1. gaseous HfH⁻, triplet, anion of: hafnium monohydride: PBE0-D3(BJ)//ωB97X-D3(BJ) (remark: the singlet is spin-contaminated, so the true gap is probably about twice this) relative electronic energy of the singlet (triplet = 0) 0.21 eV
2. gaseous MoSCl2, name: dichlorosulfidomolybdenum: ωB97M-V//ωB97X-D3(BJ) (remark: the singlet is spin-contaminated, so the true gap is probably about twice this) relative electronic energy of the singlet (triplet = 0) 0.27 eV
3. gaseous VO(OMe), name: methoxooxovanadium: PBE0-D3(BJ)//ωB97X-D3(BJ) (remark: the singlet is spin-contaminated, so the true gap is probably about twice this) relative electronic energy of the singlet (triplet = 0) 0.33 eV
4. gaseous WCl2(OH)⁻, triplet, anion of: dichloro(hydroxo)tungsten: PBE0-D3(BJ)//ωB97X-D3(BJ) (remark: the singlet is spin-contaminated, so the true gap is probably about twice this; a ground state's spin is unsure) relative electronic energy of the singlet (triplet = 0) 0.35 eV
5. gaseous Mo(EtCp)2, name: bis(ethylcyclopentadienyl)molybdenum: r2SCAN-D4//ωB97X-D3(BJ) (remark: the singlet is spin-contaminated, so the true gap is probably about twice this) relative electronic energy of the singlet (triplet = 0) 0.30 eV
6. gaseous Ni(dmap)⁻, triplet, anion of: (1-dimethylamino-2-propoxo)nickel: PBE0-D3(BJ)//ωB97X-D3(BJ) (remark: the singlet is spin-contaminated, so the true gap is probably about twice this; a ground state's spin is unsure) relative electronic energy of the singlet (triplet = 0) 0.19 eV
7. gaseous Rh(CO)(NH3)⁺, triplet, cation of: ammine(carbonyl)rhodium: B2GP-PLYP-D3(BJ)//ωB97X-D3(BJ) (remark: the singlet is spin-contaminated, so the true gap may differ much; a ground state's spin is unsure) relative electronic energy of the singlet (triplet = 0) 0.21 eV
8. gaseous IrH2⁺, triplet, cation of: iridium dihydride: r2SCAN-D4//ωB97X-D3(BJ) (remark: the singlet is spin-contaminated, so the true gap is probably about twice this) relative electronic energy of the singlet (triplet = 0) 0.29 eV